First-principles data

formula; symmetry; system; method; remark; result
Sn2Cd3Se2Te3; #44; -; HSEsol; -; theoretical Eg 0.00 eV
Co3NiS6; #148; -; PBEsol+DMFT; -; "maximum long-time d-shell magnetic moment in the paramagnetic phase 0.221 μ_B; largest instantaneous d-shell magnetic moment 1.346 μ_B; mass enhancement factor 1.294"
SrCoAl2; #63; -; PBEsol+DMFT; -; "maximum long-time d-shell magnetic moment in the paramagnetic phase 0.159 μ_B; largest instantaneous d-shell magnetic moment 1.340 μ_B; mass enhancement factor 1.227"
CdIrSn2; Cmcm; -; PET-OMat-S (machine-learned potential); -; K0 90 GPa
C10H16N2O2; #2; at p = 1 GPa; BEEF-vdW; doubtful; electron band mass 3.65 m_e
PdCrS4; #10; -; vdW-DF-cx; -; net magnetization 0.39 Bohr magnetons per atom
LiAgAl2Se4; #121; -; DFT-LDA; doubtful; hole eff. mass (directional harmonic avg.) 0.849 m_e
TaPt4SSe9; #156; -; r2SCAN+rVV10; -; volume 21.8 A^3/atom
SrZrBiSbO8; #8; -; SevenNet-0 (machine-learned potential); -; K0 121 GPa
Ni4Cu5Sn3; #156; (11-20) plane strained biaxially by +0.5%; HSE; -; volume 13.5 A^3/atom
C28H14Cl2N4; #2; (001) plane strained biaxially by +1.5%; r2SCAN+D3(BJ); -; "maximum first-shell N–neighbour separation r_max 1.323 angstrom; strain component in the direction normal to (001) -1.429 %"
AlIn5Sb6; #157; -; r²SCAN; -; volume 34.2 A^3/atom
MgPd3Cu2; #164; -; GGA-PBEsol; -; formation energy -0.36 eV atom⁻¹
Pb2SnI6; R-3m; -; PBE0; -; theoretical smallest direct gap 3.304 eV
MnFe5CoGe; #10; P2/m ordering, 32% unlike pairs; GGA-PBEsol; -; formation energy -0.05 eV atom⁻¹
MnOs6Ga6; #71; -; r²SCAN; -; formation energy 0.18 eV atom⁻¹